First-principles data

bare, unpassivated (001) surface of the monoclinic polymorph of HfO₂, surface Hf atom (bonded to 5 O, and to Cl of the adsorbate; 0.8 Å below the adsorbate-free surface's top heavy atom; one of 2 alike) beside reacted SiCl4 (split into Cl3Si (on Hf and O) and Cl (on Hf)), surface coverage 0.95 nm⁻² by PBEsol ΔSCF on r2SCAN+rVV10 geometries (remark: its lab check passed, but had no case like this; the surface is metastable, as it has a lower form; includes a rearrangement of the slab; its calibration, in a metal, may not carry over; other products may be lower; less sure for a transition metal in a compound) -> Hf 4f7/2 BE (vs. E_vac of the adsorbate-free surface, one-point calibration to experiment) 21.60 eV